HSEsol gives Cs₂NiH₄(100) surface in I4/mmm, #139 (15.2 Å film) a calculated band gap of 2.56 eV. HSE12s gives SmAu₂Si₂ in I4/mmm, #139 a calculated band gap of 0.00 eV. HISS predicts that Ni₂In₃ in P3̄m1, #164 has a calculated band gap of 0.00 eV. DFT (PBEsol) predicts that Hf₅Rh₄Cu(110) surface in P4/mmm, #123 (6.9 Å film) has a calculated band gap of 0.00 eV.